Simulation summary

Q: What does r2SCAN give for monoclinic InZr5S8 [C2/m]?
A: The modulus of rigidity (G) is 29.8 GPa, the E is 76.1 GPa, the Poisson's ratio is 0.28, the theoretical density is 4.44 g/cm3, the bulk modulus (K) is 55.3 GPa and the universal anisotropy index A^U is 0.61.

Q: What does r2SCAN give for orthorhombic Ti3RhC [Cmcm]?
A: The modulus of rigidity (G) is 61.8 GPa, the E is 167 GPa, the Poisson's ratio is 0.35, the theoretical density is 6.23 g/cm3, the bulk modulus (K) is 185 GPa and the universal anisotropy index A^U is 1.0.